DFT results

| compound | symmetry | system | theory | remark | substitution energy [eV] |
|---|---|---|---|---|---|
| SrCa₆Mg₂ | #123 | La replacing Ca (site 2 of 3), 1 in 24 | r2SCAN+SOC | doubtful: it includes the strain energy of another functional's geometry | 0.30 |
| D022 TaAl3 | I4/mmm | Au substituting for Al (site 1 of 2), 1 in 27 | rev-vdW-DF2 | doubtful: it includes the strain energy of another functional's geometry | 0.50 |
| MoPt₄ | #12 | Ni replacing Pt, 1 in 24 | PET-OMat-S (machine-learned potential) | - | 0.17 |
| Cd3Hg3Se2Te4 | P1 | Bi substituting for Te (4-fold site), 1 in 8 | DFT (PBEsol) | - | 1.06 |
| C54-titanium disilicide | - | Cd replacing Ti, 1 in 12 | PET-OMat-S (machine-learned potential) | - | 4.12 |
| A15 Mo₃Pt | - | vanadium replacing Mo, 1 in 24 | r2SCAN meta-GGA | - | -0.53 |
| C15 TaCo₂ | - | Ti replacing Co, 1 in 16 | MACE-MPA-0 (machine-learned potential) | - | -0.17 |
| Y₃AlC₃ | #51 | O replacing C (next to 1 Al), 1 in 12 | r2SCAN+rVV10 | doubtful: it includes the strain energy of another functional's geometry | -4.62 |
| LaYAuSi₃ | #69 | Cu replacing Au, 1 in 4 | DFT (PBEsol) | - | 0.47 |
| Mg₂PdO₄ | #65 | Cu replacing Pd, 1 in 4 | r2SCAN meta-GGA | - | 0.65 |
| alpha-stannous sulfide | #62 | Se replacing S, 1 in 16 | r2SCAN meta-GGA | - | 0.14 |
| NbPt2 | Immm | Ag substituting for Nb, 1 in 9 | r2SCAN+SOC | doubtful: it includes the strain energy of another functional's geometry | 2.77 |
| Hf₂TaS₄Se₂ | #156 | Y replacing Ta, 1 in 4 | PET-OMat-S (machine-learned potential) | doubtful: it includes the strain energy of another functional's geometry | -2.37 |
| Ni₅Al₃ | #65 | Fe replacing Al (next to 4 Al and 8 Ni), 1 in 12 | DFT (PBEsol) | - | 1.48 |
| ordered ZnGe₀.₅Si₀.₅P₂ | #82 | Sn replacing Si, 1 in 4 | DFT-LDA | doubtful: it includes the strain energy of another functional's geometry | 0.84 |
| Y₂RuNi₃Si₄ | #115 | Ag replacing Ni (4-fold site), 1 in 12 | DFT (PBEsol) | - | 1.30 |
| Ti₄InSiC₂ | #187 | B replacing C, 1 in 8 | r2SCAN+SOC | doubtful: it includes the strain energy of another functional's geometry | 1.28 |
| RaI₄ | #2 | Te replacing I (site 2 of 4), 1 in 24 | r2SCAN meta-GGA | doubtful: the cells may differ in a second way, such as a distortion that only some of them made, so their differences needn't come from the stated change | 1.51 |
| Ta3ZnC2 | P63/mmc | N substituting for C, 1 in 16 | r2SCAN+SOC | - | -0.54 |
| ordered HgS₀.₁Se₀.₁Te₀.₈ | #1 | Sb replacing Te (site 7 of 8), 1 in 16 | DFT (PBEsol) | - | 0.77 |
| C40 CrSi2 | P6222 | Re substituting for Si, 1 in 18 | r2SCAN meta-GGA | - | 3.01 |
| Sr₃Ti₂RuO₉ | #65 | Nb replacing Ti, 1 in 4 | r2SCAN meta-GGA | - | 0.65 |
| Mg₅PdZn₂ | #69 | Cu replacing Pd, 1 in 4 | SevenNet-0 (machine-learned potential) | - | 1.58 |
| BaCu₂O₂ | #141 | Pb replacing Cu, 1 in 12 | mBEEF | doubtful: it includes the strain energy of another functional's geometry | 1.10 |
| CaScCuSe₃ | #63 | Pt replacing Cu, 1 in 6 | OFR2 | doubtful: it includes the strain energy of another functional's geometry | 0.99 |
| WAl₅ | #182 | Lu replacing W, 1 in 8 | LAK | doubtful: it includes the strain energy of another functional's geometry | 1.25 |
| 9R-barium ruthenium trioxide | #166 | Ca replacing Ba (site 2 of 2), 1 in 6 | PET-OMAD-S (machine-learned potential) | - | 0.59 |
| YPdZn | P31m | Ga substituting for Zn, 1 in 9 | vdW-DF-cx | doubtful: it includes the strain energy of another functional's geometry | -0.52 |
| Sb2S3 | P-1 | Pb substituting for Sb (site 3 of 4), 1 in 16 | DFT-LDA | doubtful: it includes the strain energy of another functional's geometry | -0.20 |
| Sn3Ge3Si8 | R3m | H substituting for Ge (site 3 of 3), 1 in 9 | r2SCAN+rVV10 | - | 1.97 |
| FePt3 | P4/mmm | Ti substituting for Pt (site 2 of 2), 1 in 24 | DFT (PBEsol) | - | -2.10 |
| rock-salt stannous telluride | - | Hf replacing Sn, 1 in 16 | DFT (PBEsol) | - | 0.40 |